First-principles data

Within PBE0-D3(BJ)//ωB97X-D3(BJ), the gas-phase dissociative ionization e⁻ + Mo(NtBu)2H2 → Mo(NtBu)H2⁺ + NtBu + 2 e⁻ (remark: not checked against measurements; the double hybrid and the other functionals disagree) is found to have a 0 K thermochemical threshold energy of 11.64 eV.
Within CCSD(T)//ωB97X-D3(BJ), the gas-phase ion-pair formation e⁻ + BCl(OMe) → B(OMe)⁺ + Cl⁻ + e⁻ (remark: not checked against measurements) is found to have a 0 K thermochemical threshold energy of 8.54 eV.
the gas-phase dissociative electron attachment e⁻ + SnBrI3 → SnI3 + Br⁻ was studied in ωB97M-V//ωB97X-D3(BJ) (remark: not checked against measurements), where its 0 K thermochemical threshold energy equals -0.42 eV.
Within PBE0-D3(BJ)//ωB97X-D3(BJ), the gas-phase ion-pair formation e⁻ + Me2CO → CH3CO⁺ + CH3⁻ + e⁻ (parent molecule: acetone) (remark: not checked against measurements) is found to have a 0 K thermochemical threshold energy of 10.65 eV.
the gas-phase dissociative ionization e⁻ + tBuCHO → CH3C(CH2)(CH3)CHO⁺ (rearranged) + H + 2 e⁻ (parent molecule: 2,2-dimethylpropanal) was studied in PBE0-D3(BJ)//ωB97X-D3(BJ), where its 0 K thermochemical threshold energy equals 10.80 eV.
Within r²SCAN-D4//ωB97X-D3(BJ), the gas-phase dissociative ionization e⁻ + CoCp2 → CoCp⁺ + Cp + 2 e⁻ (remark: not checked against measurements; a ground state's spin is unsure) is found to have a 0 K thermochemical threshold energy of 10.70 eV.
the electron-induced cleavage of a free WOCl₄(AsH₃) molecule into neutral WOCl₄, the AsH₃⁺ fragment ion and 2 outgoing electrons was studied in r²SCAN-D4//ωB97X-D3(BJ) (remark: not checked against measurements), where its 0 K thermochemical threshold energy equals 9.99 eV.
the dipolar dissociation (DD) channel e + CF₃CH₂I → I⁻ + [CF₃CH₂]⁺ + e (gas phase, rearranged cation) (parent molecule: 1,1,1-trifluoro-2-iodoethane) was studied in r²SCAN-D4//ωB97X-D3(BJ) (remark: not checked against measurements), where its 0 K thermochemical threshold energy equals 8.18 eV.
Within B2GP-PLYP-D3(BJ)//ωB97X-D3(BJ), the gas-phase dissociative ionization e⁻ + AsH(tBu) → AsH⁺ + tBu + 2 e⁻ (remark: not checked against measurements) is found to have a 0 K thermochemical threshold energy of 11.70 eV.
Within B2GP-PLYP-D3(BJ)//ωB97X-D3(BJ), the gas-phase dissociative electron attachment e⁻ + Zn(GeH3)Cl → Zn(GeH3) + Cl⁻ (remark: not checked against measurements) is found to have a 0 K thermochemical threshold energy of 0.97 eV.
the reaction GeH₂(OH₂)(g) + e⁻ → GeH(OH₂)⁺(g) + H(g) + 2e⁻ was studied in CCSD(T)//ωB97X-D3(BJ) (remark: not checked against measurements), where its 0 K thermochemical threshold energy equals 9.46 eV.
Within PBE0-D3(BJ)//ωB97X-D3(BJ), the gas-phase dissociative electron attachment e⁻ + Ru(allyl)I → Ru(allyl) + I⁻ (remark: not checked against measurements) is found to have a 0 K thermochemical threshold energy of 0.14 eV.
the gas-phase dissociative ionization e⁻ + AlCl2(NEt2) → AlCl2 + NEt2⁺ (rearranged) + 2 e⁻ was studied in PBE0-D3(BJ)//ωB97X-D3(BJ) (remark: not checked against measurements), where its 0 K thermochemical threshold energy equals 8.90 eV.
the gas-phase DEA reaction MoHF₃ + e⁻ → MoF₃⁻ + H was studied in PBE0-D3(BJ)//ωB97X-D3(BJ) (remark: not checked against measurements; a ground state's spin is unsure), where its 0 K thermochemical threshold energy equals 1.16 eV.
Within r²SCAN-D4//ωB97X-D3(BJ), the gas-phase dissociative ionization e⁻ + SnH2(OMe2) → SnH2 + Me2O⁺ + 2 e⁻ (remark: not checked against measurements) is found to have a 0 K thermochemical threshold energy of 10.15 eV.
Within ωB97M-V//ωB97X-D3(BJ), the gas-phase dissociative ionization e⁻ + Hf(SiH3)(OMe)3 → Hf(SiH3)(OMe)2⁺ + OCH3 + 2 e⁻ (remark: not checked against measurements) is found to have a 0 K thermochemical threshold energy of 11.47 eV.